Simulation summary

At the r²SCAN level, HfZr2Rh (#123) shows a hyperbolic bandwidth of 0.00 eV and an average interband ε₂ between 800 and 2500 nm of 46.
At the r²SCAN level, Y4PdSn8 (#25) shows a hyperbolic bandwidth of 0.00 eV and an average interband ε₂ between 800 and 2500 nm of 38.
At the r²SCAN level, Y2AuO2 (#139) shows a hyperbolic bandwidth of 1.76 eV and an average interband ε₂ between 800 and 2500 nm of 2.9.
According to r²SCAN, BaCa2Zn (#123) has a hyperbolic bandwidth of 0.00 eV and an average interband ε₂ between 800 and 2500 nm of 26.